First-principles data

the reaction Ru(C2H5)Cp(CO)2* → Ru(C2H5)Cp(CO)* + CO* on Ru(10-15) precovered with 8.9 CO per nm², 1.69 nm² cell by r²SCAN+rVV10//rev-vdW-DF2 (remark: the same calculation in rev-vdW-DF2 missed its lab check on clean surfaces' barriers; it binds differently on the clean surface) → coverage-induced shift of the transition-state energy from its clean-surface value, both relative to the gas phase 1.52 eV